MS0 predicts that CaYCo (Cmcm, No. 63) (spins ferromagnetic) (remark: doubtful: it includes the strain energy of another functional's geometry) has a formation energy of -0.11 eV/atom.
DFT-LDA predicts that BaScLiTe3 (P21/m, No. 11) (remark: doubtful: it includes the strain energy of another functional's geometry) has a formation energy of -1.38 eV/atom.
DFT (PBEsol) gives HfTi3Si2Ge2 (Pm, No. 6) a formation energy of -0.77 eV/atom.
r2SCAN meta-GGA predicts that CdIn8 (I4/mmm, No. 139) has a formation energy of 0.01 eV/atom.
r2SCAN meta-GGA gives PbGe3S2Te2 (R-3m) a formation energy of -0.18 eV/atom.
DFT (PBEsol) gives Mn2Pt3Al (P4mm, No. 99) a formation energy of -0.37 eV/atom.
DFT (PBEsol) predicts that In3B2As2Sb3 (Cm) has a formation energy of 0.23 eV/atom.
DFT (PBEsol) gives SrCaIr2Al6 (Amm2, No. 38) a formation energy of -0.48 eV/atom.
OFR2 predicts that PbMg4S3Se2 (Imm2) (remark: doubtful: it includes the strain energy of another functional's geometry) has a formation energy of -1.19 eV/atom.
DFT (PBEsol) gives Pb2BiNbO6 (C2/m, No. 12) a formation energy of -1.76 eV/atom.
rVV10 gives C12H24N2Te2 (P-1, No. 2) a formation energy of -0.13 eV/atom.
optB86b-vdW predicts that Ca3HgO (Pm-3m, No. 221) has a formation energy of -1.54 eV/atom.
RPA@r2SCAN predicts that TiAgNiGa (F-43m, No. 216) has a formation energy of -0.22 eV/atom.
TM gives Mn2PtCu8 (C2/m) (remark: not the ground state; doubtful: it includes the strain energy of another functional's geometry) a formation energy of 0.02 eV/atom.
vdW-DF-cx gives NbMo2SiN2 (P4mm, No. 99) (remark: doubtful: it includes the strain energy of another functional's geometry) a formation energy of -0.45 eV/atom.
AM05 predicts that K2Li2HfSe4 (C2/m, No. 12) (remark: doubtful: it includes the strain energy of another functional's geometry) has a formation energy of -1.28 eV/atom.